Simulation summary

| compound | symmetry | system | method | formation energy E_f [eV] |
|---|---|---|---|---|
| Sr9Bi2Te6 | Cmcm | neutral Te vacancy, Te-rich | r2SCAN+rVV10 | 4.54 |
| Ba2PbTiO6 | Fm-3m | neutral O vacancy, O-rich | r2SCAN+rVV10 | 2.35 |
| NaSr₅Mn₆O₁₈ | P6₃, #173 | neutral missing oxygen atom (v_O), O-rich | r²SCAN | 0.39 |
| LaScCCl2 | P21/m | neutral Sc vacancy, Sc-rich | r²SCAN | 6.02 |